Computed values

According to LAK with a full core hole on r²SCAN geometries, an O atom (of a hydroxyl; neighbours Zn at 2.03 Å (which has 4 O), Zn at 2.09 Å (4 O), In at 2.15 Å (5 O); H at 0.980 Å; 0.98 Å from the defect) at interstitial H (charge +1; as a hydroxyl; nearest metals Zn at 2.4 Å, In at 2.5 Å, Zn at 2.8 Å, Zn at 2.9 Å and Ga at 3.2 Å) in amorphous InGaZnO4 of low density (4.75 g/cm³) (remark: such values missed their lab check; a learned potential made the glass; includes a lasting rearrangement of the glass) has an O K-edge absorption onset shift relative to the same atom without the defect of 1.80 eV and a change in oxygen K-edge X-ray absorption centroid energy from that of the same atom without the defect of 0.81 eV. According to r²SCAN with half a core hole, an O atom (of a hydroxyl; neighbours Ga at 1.99 Å (which has 5 O), Zn at 2.01 Å (4 O), Zn at 2.18 Å (5 O); H at 0.979 Å; 0.98 Å from the defect) at interstitial H (charge +1; as a hydroxyl; nearest metals Zn at 2.4 Å, Ga at 2.5 Å, Zn at 2.7 Å, Zn at 2.7 Å and Zn at 2.7 Å) in amorphous In-Ga-Zn-O (In:Ga:Zn = 1:1:4) (remark: such values missed their lab check; a learned potential made the glass; includes a lasting rearrangement of the glass) has an O K-edge absorption onset shift relative to the same atom without the defect of 1.84 eV and a change in oxygen K-edge X-ray absorption centroid energy from that of the same atom without the defect of 1.57 eV. According to LAK with a full core hole on r²SCAN geometries, an O atom (neighbours Ga at 1.84 Å (which has 4 O), Ga at 1.89 Å (4 O), In at 2.17 Å (5 O); 2.66 Å from the defect) at an O vacancy (charge 0; the missing O was bonded to 3 Ga; nearest metals Ga at 1.6 Å, Ga at 1.6 Å, Ga at 2.4 Å, Ga at 3.2 Å and Zn at 3.4 Å) in amorphous In-Ga-Zn-O (In:Ga:Zn = 1:2:1) (remark: such values missed their lab check; a learned potential made the glass) has an O K-edge absorption onset shift relative to the same atom without the defect of -0.23 eV and a change in oxygen K-edge X-ray absorption centroid energy from that of the same atom without the defect of 0.07 eV.